Computed values

A neutral O vacancy in LiCrSiO4 in Pnma (O-rich) was studied in r²SCAN+U, where its E_form equals 5.91 eV. A neutral Ag vacancy in BaAgInSe3 in Cmcm (Ag-rich) was studied in r²SCAN+rVV10, where its E_form equals 0.44 eV. Within r²SCAN+rVV10, a neutral S vacancy in Ba4Sr8Ca4LaAsS16 in I4/m (S-rich) is found to have an E_form of 5.23 eV. Within r²SCAN+rVV10, a neutral Cs vacancy in Cs9SbTe3 in Pm-3m (Cs-rich) is found to have an E_form of 0.50 eV. A neutral Ga vacancy in Mo2GaB2 in I-4m2 (Ga-rich) was studied in r2SCAN, where its E_form equals 0.20 eV. Within r²SCAN+rVV10, a neutral Te vacancy in KBa7Sb3Te3 in R3 (Te-rich) is found to have an E_form of 4.64 eV. Within r²SCAN+rVV10, a neutral Sb vacancy in SbCNS3F6 in P-1 (Sb-rich) is found to have an E_form of 7.08 eV. A neutral O vacancy in SrLa3Ta2V2O12 in P1 (O-rich) was studied in r2SCAN, where its E_form equals 5.76 eV.